Computed values

Formula	Symmetry	Case	Theory	ΔHf [eV per atom]
tetragonal In2 S4 Zn1	I-4, #82	-	r2SCAN+rVV10	-0.81
BaCuSb	P63/mmc	-	DFT (r2SCAN)	-0.84
PbCr2O4	Fd-3m	-	r2SCAN+U	-1.96
monoclinic Cl1 La1 S1	P21/c, #14	-	DFT (r2SCAN)	-2.65
trigonal B1 Mg1 Sc1	P-3m1, #164	-	DFT (r2SCAN)	-0.45
Sr3Sc2O5I2	I4/mmm	-	r2SCAN+rVV10	-3.18
rhombohedral Ge5 K4 Pt3	R3, #146	ISPIN = 1	DFT (r2SCAN)	-0.38
orthorhombic Ag1 Pb2 Sb1 Te4	Cmmm, #65	-	DFT (PBE)	-0.20
cubic Pb1 Pd2 Tm1	Fm-3m, #225	-	DFT (r2SCAN)	-0.76
cubic Br6 Ge1 Rb2	Fm-3m, #225	-	HSEsol	-1.21
tetragonal In3 Li2	P4/m, #83	-	DFT (PBEsol)	-0.24
monoclinic O9 Sm4 Sr3	C2/m, #12	-	DFT (r2SCAN)	-3.30
monoclinic I4 In1 Na1	P21/c, #14	-	r2SCAN+rVV10	-0.90
orthorhombic Lu1 Mn2	Cmcm, #63	-	DFT (r2SCAN)	0.07
T′-La2PdO4	I4/mmm	-	hybrid DFT (HSE06)	-2.69
cubic In1 Li2 Pt1	F-43m, #216	-	DFT (r2SCAN)	-0.63
triclinic ordered Ga0.5Al1.5Te3	P1, #1	-	DFT (r2SCAN)	-0.51
CsMoI4	R3m	-	r2SCAN+rVV10	-0.82
MgPd2Bi	Fm-3m	-	DFT (PBE)	-0.47
Bi2B2O3Te3	P-1	-	r2SCAN+rVV10	-1.40
CaSnO3	R-3	-	r2SCANh	-2.48
trigonal Cs1 O3 Pt2	P-3m1, #164	-	r2SCAN+rVV10	-0.89
hexagonal Ga2 Ir1 Y1	P63/mmc, #194	-	DFT (r2SCAN)	-0.79
CoOF	Pnma	no spin	r2SCAN+U	-1.45